| crystal | system | functional | remark | result |
|---|---|---|---|---|
| bare, unpassivated (110) RuAl | surface Ru atom (bonded to 6 Al and 4 Ru, and to Cl of the adsorbate; 0.1 Å above the adsorbate-free surface's top heavy atom) beside intact adsorbed SiMe3Cl, θ = 1.00 nm⁻² | RPBE ΔSCF on r2SCAN+rVV10 geometries | its lab check passed, but had no case like this; at best metastable, as a reacted form is lower | binding energy offset of the ruthenium 3d5/2 photoemission peak from the substrate's own peak 0.03 eV |
| O(2×2)/Ru(0001) surface with hcp-site O at 1/4 ML coverage | Ru atom (bonded to 7 C, and to 3 Ru of the surface) of intact adsorbed tricarbonyl(2,3-dimethylbutadiene)ruthenium, θ = 0.99 nm⁻² | r2SCAN ΔSCF on r2SCAN+rVV10 geometries | not checked against measurements; at best metastable, as a reacted form is lower; less sure for a transition metal in a compound | core-level Ru 3d5/2 binding-energy shift (relative to Ru bonded to 7 C in gaseous Ru(dmbd)(CO)3, after adding the adsorbate-free surface's work function) -1.47 eV; initial-state part of the Ru 3d5/2 shift (relative to Ru bonded to 7 C in gaseous Ru(dmbd)(CO)3, after adding the adsorbate-free surface's work function) 0.93 eV; final-state (screening) part of the Ru 3d5/2 shift (relative to Ru bonded to 7 C in gaseous Ru(dmbd)(CO)3, after adding the adsorbate-free surface's work function) -2.40 eV |